compound & space group & theory & remark & result \\
\hline
monoclinic F$_8$KP$_2$Rb & C2 & AM05 & doubtful & orientationally averaged effective hole mass (harmonic average) 6.307 mₑ \\
orthorhombic LaGaO3 & Pnma & PBEsol & without LO-TO splitting & highest-frequency Γ mode without LO–TO splitting 682 cm^-1 \\